DFT results

We ran PBEsol on r2SCAN geometries on dissolved Mg in HfB$_{2}$ in P6/mmm (rich limits set by the pure elements or spontaneous vacancies, ignoring other compounds) (remark: the same calculation in r2SCAN missed its lab check; may not be converged with the cell's size; this route is in doubt) and found that its equilibrium activation energy of diffusion by Hf vacancies, from its most stable site (Hf-rich) is 11.34 eV and its equilibrium activation energy of diffusion by Hf vacancies, from its most stable site (B-rich) is 8.11 eV.

When dissolved Ag in HfC in Fm$\bar{3}$m (rich limits set by the pure elements or spontaneous vacancies, ignoring other compounds) is calculated with r2SCAN (remark: this method missed its lab check; this route is in doubt), the equilibrium activation energy of diffusion by Hf vacancies, from its most stable site (Hf-rich) is 14.70 eV and the equilibrium activation energy of diffusion by Hf vacancies, from its most stable site (C-rich) is 10.37 eV.